Computed values

| Compound | Case | Theory | Remark | Result |
|---|---|---|---|---|
| freestanding (100)-oriented HfO2 thin film 4 cation layers thick, cut from the ferroelectric orthorhombic Pca2_1 phase | polar c axis, optimized in-plane lattice constants, as-cut surface areas used, unpassivated | HSE06 on r2SCAN+rVV10 geometries | not checked against measurements; the film left that phase as it relaxed, and what it became depends on the search | excess energy per surface area (mean of both faces, relative to the crystal) 0.980 J/m²; energy relative to the bulk monoclinic (P21/c) phase 458.9 meV per cation; magnitude of the difference between its faces' vacuum levels 0.00 eV |
| free-standing Hf0.5Zr0.5O2 slab (parent phase: tetragonal P42/nmc, orientation: (112), cation layers: 8) | 1 O replaced (2 F for each) per 37 Å² surface cell per side, layer-by-layer Hf/Zr ordering, indices of the 3.6 × 3.6 × 5.2 Å bulk cell | one-shot HSE06 on r2SCAN+rVV10 orbitals and geometries | not checked against measurements; the film left that phase as it relaxed, and what it became depends on the search | excess energy per surface area (mean of both faces, relative to the crystal and free HF and H2O at 0 K) 0.051 J/m²; energy relative to the bulk monoclinic (P21/c) phase and free HF and H2O at 0 K 140.4 meV per cation |
| a free-standing (001) film of 8 cation layers cut from tetragonal (P42/nmc) ZrO2 | indexed on a 3.6 × 3.6 × 5.2 Å cell, in-plane lattice relaxed, with areas as cut, bare | r2SCAN on r2SCAN+rVV10 geometries | not checked against measurements; the film left that phase as it relaxed, and what it became depends on the search | excess energy per surface area (mean of both faces, relative to the crystal) 1.032 J/m²; energy relative to the bulk monoclinic (P21/c) phase 287.8 meV per cation; magnitude of the difference between its faces' vacuum levels 0.00 eV |